Simulation summary

## amorphous SiO2 with 4.1 Si-CH3 per nm², C atom (in a molecule with no bond to the surface; bonded to H and 2 C; one of 5 alike) of intact adsorbed benzaldehyde, coverage 0.69 per nm²
r2SCAN+rVV10 results
remark: one small patch, and a learned potential made the glass; at best metastable, as a reacted form is lower
bond distance R(C–H): 1.08 angstrom
shortest C–C bond: 1.38 angstrom
C-C bond length (max): 1.40 angstrom
height above the topmost non-hydrogen atom of the adsorbate-free surface: 0.0 angstrom